First-principles data

crystal & case & theory & ZPVE [eV] \\
\hline
gaseous Co(allyl)(CO) & name: (allyl)(carbonyl)cobalt & ωB97X-D3(BJ) & 2.115 \\